Simulation summary

Calculations on the reaction O(surface) + H2S(g) → S(surface) + H2O(g) on initially bare α-Al2O3(0001), after replacing 7.3 O per nm² by S (A = 1.37 nm² per surface cell) with r²SCAN+rVV10 (remark: not checked against measurements; a rebuilt layer, which a real surface needn't reach) yield a mean differential reaction energy over the range from zero to this coverage of 0.70 eV and an interval-averaged reaction energy (coverage from 5.1/nm² to the current coverage) of 0.75 eV. Calculations on TS1 (Si(OH)3-OSi(OH)3 + HF, Si–O cleavage, SiO2 cluster model, aq.) (no further explicit waters, etchant at 1 mol/L, associative path; at this point: Si-F forms and H transfer) with ωB97M-V/SMD//B3LYP-D4 yield a Si–O(leaving group) Wiberg bond index of 0.76, a net atomic charge of the silicon centre from intrinsic atomic orbitals of 1.97 e, a leaving-oxygen IAO charge of -1.02 e and a Wiberg bond order of the Si–F bond being formed of 0.19. Calculations on the band of the symmetric C-H stretch of CH3 bonded to C (mixed with the symmetric C-H stretch of CH2 bonded to C and O; one mode per cell) at the reacting site after the step O-H* + SiMe3(OEt) → O-SiMe2(OEt)* + CH4 on amorphous SiO2 slab bearing 4.1 OH per square nanometer of surface (A_cell = 1.5 nm²) with rev-vdW-DF2 (remark: such values missed their lab check in r2SCAN+rVV10; one small patch, and a learned potential made the glass; the product may have lower forms) yield an ω_harm of 2945 cm-1. With HSE06 on r²SCAN geometries, we obtain for an O atom (bonded to 2 In and 1 Zn; 3.44 Å from the defect) at an O vacancy with one H 2.5 Å away (charge -1; as H on metal; the missing O was bonded to 3 In and 1 Ga; the metals nearest to the vacant site are Ga at 1.6 Å, In at 2.1 Å, In at 2.2 Å, In at 2.4 Å and In at 3.6 Å) in amorphous In-Ga-Zn oxide (In:Ga:Zn = 10:1:1) (remark: such values missed their lab check; a learned potential made the glass; the structure isn't a minimum in HSE06; metals trap two of the electrons, and in HSE06 such forms are almost never as stable as charge +1) a ¹⁷O quadrupole coupling C_Q (eQV_zz/h) of 3.91 MHz. Calculations on a surface O atom (bonded to Ga and In, and to Al of the adsorbate; 1.2 Å below the adsorbate-free surface's top heavy atom) beside the adsorbed product of the step O-H* + O-AlEt2* → (O)2AlEt* + C2H6 (earlier: AlEt3 monomer binds at O-H and loses Et as C2H6) on amorphous InGaZnO4 bearing 6.9 OH groups per square nanometer (coverage = 0.86/nm2) with r²SCAN on r²SCAN+rVV10 geometries (remark: one small patch, and a learned potential made the glass; the surface is metastable, as it has a lower form; the product may have lower forms) yield a ground-state q_Bader(O) of -1.38 e and an atoms-in-molecules (AIM) charge on O with the core vacancy present and its charge counted of -0.83 e. Calculations on Hf at the Σ13 (320)[001] STGB in fcc Cu (A = 0.69 nm² per solute) with DFT (PBEsol) (remark: the same calculation in r2SCAN missed its lab check) yield a segregation energy at the preferred site with respect to the substitutional position in bulk Cu (negative = exothermic) of -1.16 eV. Calculations on scission of surface-bound SiCl2CH3 into surface-bound CH3 and SiCl2 on the Si/Ti termination of Ti5Si3(0001) with harmonic transition-state theory on optB88-vdW//rev-vdW-DF2 (remark: the same calculation in rev-vdW-DF2 missed its lab check on barriers; the program warned about an electronic state) yield a decadic logarithm of the forward rate coefficient in s⁻¹ at 200 °C of -3.6, a decadic logarithm of the forward rate coefficient in s⁻¹ at 300 °C of -0.5, a decadic logarithm of the forward rate coefficient in s⁻¹ at 400 °C of 1.6 and a log10 k_b (s⁻¹ per site, unit coverages) at 300 °C of -4.9. With ωB97X-D3(BJ), we obtain for WOCl4 + CH3CH2OH → WO(CH3CH2O)Cl3 + HCl (gas-phase protonolysis) a S(products) − S(reactants) at 298 K and 1 bar of -17.1 J/(mol K) and a ZPE contribution to the enthalpy of reaction of -9.3 kJ/mol. With r²SCAN with half a core hole, we obtain for an O atom (neighbours Ga at 1.87 Å (which has 4 O), In at 2.13 Å (6 O), In at 2.16 Å (5 O)) in a-In–Ga–Zn–O with cation ratio In:Ga:Zn = 4:2:3 (defect-free, melt-quenched sample 6, broadened by 1 eV, energy scale aligned to the experimental peak of ZnO) (remark: not checked against measurements; a learned potential made the glass) an absolute height of the 1st of 6 peaks in the oxygen K-edge absorption spectrum of 0.90 Mb, a σ_abs at O K-edge peak 2 of 6 of 0.86 Mb, an O K-edge XANES peak cross-section (peak 3 of 6) of 0.89 Mb, an O K-edge absorption cross section at the 4th of 6 peaks of 0.77 Mb, an O K-edge absorption cross section at the 5th of 6 peaks of 0.51 Mb and an O K-edge absorption cross section at the 6th of 6 peaks of 0.54 Mb. With HSE06 hybrid DFT, we obtain for the silicon–scandium complex (Si_Hf–Sc_Hf) in monoclinic hafnium oxide (minimum-energy configuration at every charge state) (remark: not checked against measurements) a double acceptor level (−1/−2) above E_v of 4.84 eV, a dε(-1/-2)/dP, referenced to the VBM of 26 meV/GPa and a rate of change with pressure of E_C − E_T for the (-1/-2) level of -26 meV/GPa. With optB88-vdW//rev-vdW-DF2, we obtain for Ni(CO)4(g) + 9 AlH(CH3)2(g) = NiAl3(s) + 6 Al(CH3)3(g) + 4 CO(g) + (9/2) H2(g) (remark: this method missed its lab check, putting depositions too far uphill) an electronic reaction energy ΔE_r of -2.53 eV, a free energy change of the reaction at 200 °C, 1 bar of each gas of -4.40 eV, a free energy change of the reaction at 300 °C, 1 bar of each gas of -4.80 eV and a free energy change of the reaction at 400 °C, 1 bar of each gas of -5.18 eV. With ωB97M-V/C-PCM//B3LYP-D4, we obtain for the hydrolytic scission of the Si–O linkage of Si(OH)3-OSi(NH2)3, a molecular model of silicon oxynitride, facilitated by H3PO4 in aqueous medium (3 added explicit waters, c(etchant) = 1 mol/L, along the associative path) (remark: this method missed its lab check) a ΔG_RC relative to isolated reactants (T = 25 °C) of -21.3 kJ/mol, a Gibbs free energy of the first transition state (Si-O bond formation and 2 H transfers) relative to the separated reactants at 25 °C of 52.5 kJ/mol, a ΔG(INT1, adduct) at 25 °C relative to separated reactants of 32.8 kJ/mol, a free energy of intermediate 2 (an adduct) with respect to the isolated reactants at 25 °C of 74.6 kJ/mol and a free energy of the product complex with respect to the isolated reactants at 25 °C of 1.0 kJ/mol. With PBEsol on r²SCAN geometries, we obtain for silicon at the nitrogen position in ditungsten nitride [I41/amd] (remark: not checked against measurements; the host's order may not be its lowest) a solution energy of Si relative to bulk Si and N2 of 4.70 eV. With r²SCAN+rVV10, we obtain for a surface Al atom (bonded to 3 N, and to I of the adsorbate; level with the adsorbate-free surface's top heavy atom) beside reacted SiH2I2 (split into H2ISi (on Al and N) and I (on Al)) on pristine AlN (10-10) facet (coverage = 1.08/nm2) (remark: other products may be lower) a smallest bond length d(Al–N) of 1.85 Å, a d_max(Al–N) of 1.97 Å and a length of the Al-I bond to the adsorbed species of 2.60 Å. Calculations on the recoil ejection of SiBr from the surface of Si(100)-(2×1), with one H on each dimer atom, then modified (H replaced by Br: 3.4 per nm²) (kick along the outward normal to the group SiBr as a whole, which has 3 Si-Si bonds to the surface and whose Si lies 2.07 Å below the highest atom, 1.18 nm² cell at 0 K) with r²SCAN+rVV10 on r²SCAN geometries (remark: the same calculation in r2SCAN missed its lab check on differences between elements' cohesive energies) yield a ΔE for removal of neutral SiBr to infinity (all atoms frozen) of 6.66 eV. Calculations on polar orthorhombic HfO2 (space group Pca2_1) with 6.25% of the cations replaced by La and 6.25% by Nb ((001) film, ε_xx = ε_yy = +2%, single SQS cell (Hf28La2Nb2O64), lowest unconstrained switching pathway found, 32 f.u. switched) with DFT-LDA (remark: not checked against measurements; the path passes a structure below both polar states) yield an energy barrier for polarization reversal of 18.9 meV per formula unit.